DFT results

compound & space group & method & modulus of elasticity in shear [GPa] & modulus of elasticity [GPa] & lab value \\
\hline
Ag7O12Se4 & P1, no. 1 & DFT (r2SCAN) & 10 & 29 & - \\
O3Sr4 & Pm-3m, no. 221 & r2SCAN+rVV10 & 46 & 113 & - \\
cadmoselite (cadmium selenide) & - & r2SCAN+rVV10 & 14 & 39 & shear modulus 15.3 GPa, Young's modulus 42 GPa \\
Cd4Zr5 & P4/mmm, no. 123 & DFT-PBEsol & 34 & 91 & - \\
CI2Nb2 & P-3m1, no. 164 & r2SCAN+D4 & 27 & 68 & - \\
Al2GeNi4Zn & I4/mmm, no. 139 & DFT (r2SCAN) & 61 & 164 & - \\
Ge3Na3O14Si2Ta & P321, no. 150 & DFT (r2SCAN) & 39 & 98 & - \\
O6Ra4Ti & Cmcm, no. 63 & DFT (r2SCAN) & 34 & 89 & - \\